{"compound": "Co4Ni", "space_group": "P4/mmm", "method": "r²SCAN", "density [g/cm³]": 8.99, "energy above competing phases [meV/atom]": 54, "cohesive energy [eV/atom]": 4.68, "states at Fermi level [per eV per atom]": 0.90}